First-principles data

Compound & System & Theory & Strain-induced change in total energy [meV atom⁻¹] & Uniaxial membrane stress (negative in compression) [N/m] \\
\hline
PbSn₃O₄ & 2D sheet, -0.8% uniaxial strain in its plane, at right angles to a shortest lattice vector & PET-MAD-S 1.6 (machine-learned potential) & 0.660 & -0.701 \\